Computed values

IrPtZn6 in Pmm2, No. 25
functional: r2SCAN
450 nm reflectance: 50 %
550 nm reflectance: 56 %
633 nm reflectance: 63 %
650 nm reflectance: 64 %

Y5MgS6 in C2/m, No. 12
functional: r2SCAN
optical absorption per unit volume of a small spherical particle in water between 400 and 700 nm: 56 μm²/μm³
optical absorption per unit volume of a small spherical particle in water between 700 and 1350 nm: 5.6 μm²/μm³

Cu2FeSnS4 in I-42m, No. 121
functional: r2SCAN
me*: 1.00 m₀

Rb3PuO4 in P2/c, No. 13
functional: r2SCAN
calculated direct band gap: 1.18 eV
bandgap calculated with spin–orbit coupling (SOC): 1.13 eV

Ag2NiGaF8 in P2/m
functional: r²SCAN+U
average volume per atom: 13.4 Å^3/atom

Y2CSb in R-3m, No. 166
functional: r2SCAN
N(EF): 0.26 per eV per atom

hexagonal LuMnO3 in P63cm, No. 185
functional: r2SCAN
asymptotic Curie temperature: -284 K

NaRhP2O7 in P21
functional: r2SCAN
calculated bandgap: 1.88 eV

Mg2NbIr2 in Cmmm
functional: r2SCAN
unscreened intraband plasma energy: 5.16 eV
lowest bare plasma energy over all polarisations: 4.88 eV
lowest plasmon frequency: 11.61 eV
solar absorptance αs (opaque): 40 %
T_vis of a 10 nm film: 17 %
width of the photon-energy range with hyperbolic dispersion: 0.00 eV

NaIrIO6 in P312, No. 149
functional: r2SCAN
total magnetic moment per atom: 0.00 μB per atom

Y2Pt6Si in C2/m, No. 12
functional: r2SCAN
elastic modulus c44: 35.6 GPa
elastic modulus c55: 37.6 GPa
elastic modulus c66: 88.3 GPa
elastic modulus c15: 12.5 GPa
elastic modulus c25: -3.9 GPa
elastic modulus c35: 13.0 GPa

Sc3Zr3NiTe2 in P-62m
functional: r2SCAN
mean Bader effective charge QB of Sc: 1.33 e
mean Bader effective charge QB of Zr: 0.65 e
mean Bader effective charge QB of Ni: -2.30 e
mean Bader effective charge QB of Te: -1.83 e

Ca3Pd2Zn4 in C2/m, No. 12
functional: r2SCAN
bulk modulus B: 53 GPa

CdGe2O5 in P-1, No. 2
functional: r²SCAN + spin-orbit coupling
spin splitting ΔEVB: 0.00 meV
valence-band spin-splitting coefficient α: 0.00 eV Å
spin-orbit-induced spin splitting in the conduction band: 0.00 meV
linear spin-splitting coefficient of the conduction band: 0.00 eV Å

Nb3In in Cmcm, No. 63
functional: r2SCAN
elastic modulus c44: 42.4 GPa
elastic modulus c55: 66.5 GPa
elastic modulus c66: 68.9 GPa

KSb4F13 in I4/m, No. 87
functional: r²SCAN+rVV10
distance between the nearest antimony and fluorine atoms: 1.94 Å
nearest-neighbour spacing d(F–F): 2.69 Å
distance between the nearest potassium and fluorine atoms: 2.70 Å